Relaxed structures from a DFT study of one impact of a neutral 25 eV Ar atom on bare Ge(100), with buckled dimers (p(2×2)); incident along the normal, on a line that passes 0.78 Å from Ge 3.0 Å below the top and 1.28 Å from Ge 4.4 Å below the top

They can include metastable forms, forms that only their symmetry keeps from distorting, and reference structures, such as a clean host or a free molecule. Many lattices were held, and may come from another functional. Learned potentials proposed many of the starting structures, and made any amorphous part.

A slab after an impact (112 Ge and 32 H atoms), relaxed in r2SCAN with the first 64 atoms held:
144
Lattice="11.3135 11.3135 0 -11.3135 11.3135 0 0 0 23.7" pbc="T T F"
H -0.855 1.992 2
H 0.855 3.665 2
H -3.683 4.815 2.007
H 1.992 4.802 2
H -1.974 6.498 2.007
H 3.665 6.511 2
H -6.511 7.648 2
H -0.842 7.63 2.007
H 4.802 7.649 2
H -4.802 9.322 2
H 0.842 9.34 2.007
H 6.511 9.322 2
H -9.34 10.472 2.007
H -3.665 10.459 2
H 1.974 10.472 2.007
H 7.648 10.459 2
H -7.63 12.155 2.007
H -1.992 12.168 2
H 3.683 12.155 2.007
H 9.322 12.168 2
H -6.499 13.287 2.007
H -0.855 13.305 2
H 4.815 13.287 2.007
H -4.815 14.997 2.007
H 0.855 14.978 2
H 6.499 14.997 2.007
H -3.683 16.128 2.007
H 1.992 16.115 2
H -1.974 17.812 2.007
H 3.665 17.825 2
H -0.842 18.944 2.007
H 0.842 20.653 2.007
Ge 0 2.828 2.938
Ge -2.828 5.657 2.938
Ge 2.828 5.657 2.938
Ge -5.657 8.485 2.938
Ge 0 8.485 2.938
Ge 5.657 8.485 2.938
Ge -8.485 11.313 2.938
Ge -2.828 11.313 2.938
Ge 2.828 11.313 2.938
Ge 8.485 11.313 2.938
Ge -5.657 14.142 2.938
Ge 0 14.142 2.938
Ge 5.657 14.142 2.938
Ge -2.828 16.97 2.938
Ge 2.828 16.97 2.938
Ge 0 19.799 2.938
Ge 1.414 1.414 4.353
Ge -1.414 4.243 4.353
Ge 4.243 4.243 4.353
Ge -4.243 7.071 4.353
Ge 1.414 7.071 4.353
Ge 7.071 7.071 4.353
Ge -7.071 9.899 4.353
Ge -1.414 9.899 4.353
Ge 4.243 9.899 4.353
Ge 9.899 9.899 4.353
Ge -4.243 12.728 4.353
Ge 1.414 12.728 4.353
Ge 7.071 12.728 4.353
Ge -1.414 15.556 4.353
Ge 4.243 15.556 4.353
Ge 1.414 18.384 4.353
Ge 2.866 8.44 5.69
Ge -2.779 14.06 5.749
Ge -5.621 16.935 5.718
Ge -0.002 0.039 5.81
Ge -2.754 2.776 5.81
Ge 2.805 2.924 5.781
Ge 0.055 5.692 5.797
Ge -2.884 8.512 5.764
Ge 8.416 8.523 5.764
Ge -5.692 11.345 5.796
Ge 0.02 11.278 5.777
Ge 5.653 11.308 5.767
Ge 2.765 14.177 5.755
Ge -0.016 16.973 5.765
Ge 5.67 16.953 5.768
Ge 2.855 19.75 5.761
Ge 2.09 4.946 7.045
Ge 4.007 6.779 7.024
Ge -4.152 4.252 7.128
Ge -1.412 7.132 7.129
Ge 1.518 9.85 7.109
Ge -9.824 9.927 7.108
Ge 4.257 12.814 7.081
Ge -4.155 15.533 7.079
Ge -1.415 18.471 7.094
Ge -4.362 9.846 7.236
Ge -1.452 12.603 7.236
Ge -7.1 12.848 7.179
Ge 1.294 15.499 7.242
Ge 4.18 18.265 7.225
Ge 6.939 9.822 7.268
Ge -1.328 1.452 7.401
Ge 2.901 11.346 8.498
Ge 5.678 14.205 8.525
Ge -2.797 17.012 8.498
Ge 0.024 19.87 8.512
Ge -2.757 5.666 8.598
Ge 5.392 8.226 8.614
Ge 0.079 8.459 8.572
Ge -8.48 11.363 8.595
Ge -5.609 14.233 8.595
Ge -5.775 8.375 8.664
Ge -2.913 11.196 8.675
Ge -0.103 14.025 8.699
Ge 2.703 16.874 8.683
Ge 8.394 11.256 8.778
Ge -0.05 2.783 9.331
Ge 1.711 4.618 9.386
Ge -4.394 18.146 9.943
Ge -4.333 6.907 10.01
Ge 1.376 12.513 9.987
Ge -4.388 12.651 10.002
Ge 1.216 18.34 9.998
Ge 3.865 9.53 10.081
Ge -7.384 9.59 10.087
Ge -1.701 9.583 10.115
Ge 6.83 12.693 10.053
Ge 3.936 15.244 10.087
Ge -1.751 15.28 10.093
Ge -1.709 20.859 10.139
Ge 1.009 6.86 10.201
Ge -9.935 12.351 10.326
Ge -1.892 4.001 10.448
Ge -7.534 15.029 10.465
Ge 4.671 11.703 10.735
Ge -5.323 15.968 10.656
Ge -0.96 17.445 10.745
Ge 0.479 10.335 10.759
Ge -6.467 11.663 10.829
Ge 6.049 16.094 10.823
Ge 0.478 21.489 10.947
Ge -1.212 6.25 11.041
Ge 3.043 13.44 11.649
Ge -3.551 14.383 11.649
Ge -2.712 19.071 11.632
Ge -2.85 8.012 11.718
Ge 2.136 8.632 11.698
Ge 2.254 19.874 11.713
Ge 7.589 14.361 11.822
Ge -8.131 13.142 11.936
